Ba₃Pd₃Al (Cmcm, no. 63) was studied in DFT-r2SCAN, where its mean Bader atomic volume of barium equals 29.3 Å^3, its mean Bader atomic volume of palladium equals 30.6 Å^3 and its mean Bader atomic volume of aluminum equals 18.7 Å^3.
La₂MnRh₃Ge₄ (P4̄m2, no. 115) was studied in DFT-r2SCAN, where its mean Bader atomic volume of lanthanum equals 21.3 Å^3, its mean Bader atomic volume of manganese equals 13.2 Å^3, its mean Bader atomic volume of rhodium equals 19.3 Å^3 and its mean Bader atomic volume of germanium equals 18.6 Å^3.
Within r2SCAN+rVV10, LaCeSe3 (Pnma) is found to have a mean Bader atomic volume of lanthanum of 21.5 Å^3, a mean Bader atomic volume of cerium of 21.0 Å^3 and a mean Bader atomic volume of selenium of 31.7 Å^3.
Within r2SCAN+rVV10, K₄ZnAs₂ (R3̄m, no. 166) is found to have a mean Bader atomic volume of potassium of 26.0 Å^3, a mean Bader atomic volume of zinc of 29.6 Å^3 and a mean Bader atomic volume of arsenic of 55.0 Å^3.
Within r2SCAN+rVV10, InHfTe₂ (R3m, no. 160) is found to have a mean Bader atomic volume of indium of 30.4 Å^3, a mean Bader atomic volume of hafnium of 15.2 Å^3 and a mean Bader atomic volume of tellurium of 35.5 Å^3.
Within DFT-r2SCAN, CsFeAlH₆ (P312, no. 149) is found to have a mean Bader atomic volume of cesium of 37.7 Å^3, a mean Bader atomic volume of iron of 11.7 Å^3, a mean Bader atomic volume of aluminum of 4.7 Å^3 and a mean Bader atomic volume of hydrogen of 8.6 Å^3.
Within DFT-r2SCAN, Pd₃GeAs (Pmc2₁, no. 26) is found to have a mean Bader atomic volume of palladium of 17.6 Å^3, a mean Bader atomic volume of germanium of 15.1 Å^3 and a mean Bader atomic volume of arsenic of 20.5 Å^3.
Ta₂AlB (P6₃/mmc, no. 194) was studied in DFT-r2SCAN, where its mean Bader atomic volume of tantalum equals 15.3 Å^3, its mean Bader atomic volume of aluminum equals 17.9 Å^3 and its mean Bader atomic volume of boron equals 11.5 Å^3.